Formula & Symmetry & Case & Theory & Remark & Substitutional energy [eV] \\
\hline
trigonal HfNTi & #156 & C on the N site, 1 of 9 replaced & r2SCAN-L & doubtful: it includes the strain energy of another functional's geometry & 1.87 \\
tetragonal O$_3$W & #130 & Fe on the W site, 1 of 8 replaced & r²SCAN & - & 7.88 \\
Ag3In4Sn & P3m1 & Pb substituting for Sn, 1 in 4 & PET-OMat-S (machine-learned potential) & - & 0.08 \\
Bi2Sb2S3Se3 & - & Si substituting for Sb (6-fold site) in a sheet, 1 in 12 & r²SCAN & doubtful: it includes the strain energy of another functional's geometry & -0.26 \\
rhombohedral GaO$_6$Sc$_3$ & #148 & Pb on the Sc site, 1 of 12 replaced & r²SCAN & - & 8.24 \\
orthorhombic Mg$_3$MnN$_3$ & #63 & P on the N site (6-fold site), 1 of 12 replaced & MACE-MPA-0 (machine-learned potential) & doubtful: it relaxed to a cell whose proportions differ from the given one's by over 8% & 1.61 \\
rhombohedral C$_2$Cr$_3$ & #167 & Fe on the Cr site, 1 of 24 replaced & PET-OMat-S (machine-learned potential) & - & 0.57 \\
orthorhombic O$_6$Pt$_2$RhZn & #65 & Pd on the Pt site, 1 of 6 replaced & vdW-DF-cx & doubtful: it includes the strain energy of another functional's geometry & 0.25 \\
hexagonal Ir$_3$Ru & #194 & Ni on the Ir site, 1 of 18 replaced & DFT-LDA & doubtful: it includes the strain energy of another functional's geometry & 0.16 \\
hexagonal Mg$_3$N$_2$ & #194 & S on the N site (5-fold site), 1 of 28 replaced & rev-vdW-DF2 & doubtful: it includes the strain energy of another functional's geometry & 1.21 \\
monoclinic O$_4$WZn$_2$ & #15 & In on the Zn site, 1 of 8 replaced & SCAN & doubtful: it includes the strain energy of another functional's geometry & 0.56 \\
hexagonal Ru$_{12}$Si$_7$Zr$_2$ & #174 & Na on the Zr site (18-fold site), 1 of 4 replaced & HSE & doubtful: the cell isn't fully relaxed & 3.46 \\